Calculations on SiFCH3* → SiCH3* + F* on W(110) with optB88-vdW//rev-vdW-DF2 (remark: the same calculation in rev-vdW-DF2 missed its lab check) yield an intrinsic activation energy of the surface step, from the adsorbed reactant of 0.07 eV.
Calculations on In-substituted GaN in the rocksalt structure (In cation-site fraction 4.17%) (stress-free, one quasi-random Ga46In2N48 cell) with r2SCAN+rVV10 yield a volume per cation of 18.94 Å^3.